First-principles data

formula	system	method	remark	max. recoil energy (target O atoms) [eV]	max. recoil energy (target Si atoms) [eV]	max. recoil energy (target C atoms) [eV]	max. recoil energy (target H atoms) [eV]
a-SiO₂ surface with 4.1 Si-CH₃ moieties per nm²	one impact of a neutral 25 eV Ar atom, normal incidence, aimed 0.1 Å from the middle of the widest gap between the top atoms, path passing 1.83 Å from O 1.7 Å below the top and 1.53 Å from O 2.5 Å below the top, slab at 0 K	r²SCAN molecular dynamics	the total energy wasn't well conserved; one trajectory, not a mean; a learned potential made the glass	5.36	1.32	0.28	0.22